We ran r2SCAN meta-GGA on Hf2NbIn in P4/mmm, no. 123 and found that its formation energy is -0.18 eV per atom.

When AgH2Cl4 in P-1, no. 2 is calculated with r2SCAN+rVV10, the formation energy is -0.59 eV per atom.

When Cs2NaTl3Cl6 in C2/m, no. 12 is calculated with r2SCAN+rVV10, the formation energy is -1.69 eV per atom.

We ran r2SCAN+rVV10 on KNaPaTe3 in P2_1/m, no. 11 and found that its formation energy is -1.18 eV per atom.

When MoFe14Ga in Cmmm, no. 65 is calculated with r2SCAN meta-GGA, the formation energy is 0.01 eV per atom.

We ran r2SCAN meta-GGA on Sc3TiGa4 in Pmma, no. 51 and found that its formation energy is -0.57 eV per atom.

We ran r2SCAN+U on CoV2O6 in Amm2, no. 38 and found that its formation energy is -2.04 eV per atom.

When Cs2AgYI6 in Fm-3m, no. 225 is calculated with r2SCAN+rVV10, the formation energy is -1.44 eV per atom.

We ran r2SCAN meta-GGA on La4NiIr in C2/m, no. 12 and found that its formation energy is -0.42 eV per atom.

We ran r2SCAN+rVV10 on HfP2Se6 in Fdd2, no. 43 and found that its formation energy is -0.57 eV per atom.

When NbMoB3 in Cmcm, no. 63 is calculated with r2SCAN meta-GGA, the formation energy is -0.67 eV per atom.

We ran r2SCAN meta-GGA on Y2Pt3Ge in R-3m, no. 166 and found that its formation energy is -1.12 eV per atom.

We ran r2SCAN meta-GGA on Nb6WFe in I4/mmm, no. 139 and found that its formation energy is 0.03 eV per atom.

When La7RuCl12 in R-3 is calculated with r2SCAN+rVV10, the formation energy is -2.30 eV per atom.

When Ir2HfAl in P4/mmm is calculated with r2SCAN meta-GGA, the formation energy is -1.03 eV per atom.

When La2Rh3PtIn2 in P3m1 is calculated with r2SCAN meta-GGA, the formation energy is -0.75 eV per atom.

We ran r2SCAN meta-GGA on Pd2PtGa in Fmmm and found that its formation energy is -0.49 eV per atom.

When Na2PuBr5 in Cmcm is calculated with r2SCAN+rVV10, the formation energy is -1.79 eV per atom.

We ran r2SCAN meta-GGA on La2Sc2O5 in Imma and found that its formation energy is -3.46 eV per atom.

We ran r2SCAN meta-GGA on RhPt12In3 in P4/mmm, no. 123 and found that its formation energy is -0.32 eV per atom.

We ran r2SCAN+U on LiWMoO3(PO4)2 in Cm and found that its formation energy is -2.34 eV per atom.

We ran r2SCAN meta-GGA on MnIr3 in Pmm2, no. 25 and found that its formation energy is -0.22 eV per atom.

We ran r2SCAN meta-GGA on Ba6MgSi2 in Immm and found that its formation energy is -0.26 eV per atom.

We ran r2SCAN meta-GGA on Sr2NiPtAl4 in Amm2, no. 38 and found that its formation energy is -0.66 eV per atom.

When Ni2In-type Rb2S is calculated with r2SCAN+rVV10, the formation energy is -1.20 eV per atom. In the lab, Rb2S (Fm-3m) shows a formation enthalpy of -83.2 kcal/mol (298 K).

We ran r2SCAN+rVV10 on C7H8ClCuN3O2 in P-1, no. 2 and found that its formation energy is -0.29 eV per atom.

We ran r2SCAN meta-GGA on Ca2Mg7 in R-3m, no. 166 and found that its formation energy is -0.06 eV per atom.

We ran r2SCAN meta-GGA on YbCoGe2 in Cmcm, no. 63 and found that its formation energy is -0.51 eV per atom.

We ran r2SCAN+rVV10 on Au3VTe4 in P-43m and found that its formation energy is -0.14 eV per atom.

We ran r2SCAN+rVV10 on SrAgSeBr in R-3m, no. 166 and found that its formation energy is -1.52 eV per atom.

We ran r2SCAN meta-GGA on MnPd5P in P4/mmm, no. 123 and found that its formation energy is -0.53 eV per atom.

We ran r2SCAN meta-GGA on TiV2Al4 in I4/mmm, no. 139 and found that its formation energy is -0.33 eV per atom.